Computed values

1. In5N3P2 in R3m: TM (remark: doubtful: it includes the strain energy of another functional's geometry) formation energy 0.09 eV per atom